Calculated properties

According to r2SCAN+rVV10, a Cl atom (bonded to Al of the surface) of the adsorbed product of the step WCl5 → WCl4* + Cl* on bare Al(111) (coverage 0.91 per nm²) (remark: the product may have lower forms) has a d(Cl–Al_surf) of 2.18 angstrom and a height above the topmost non-hydrogen atom of the adsorbate-free surface of 2.5 angstrom.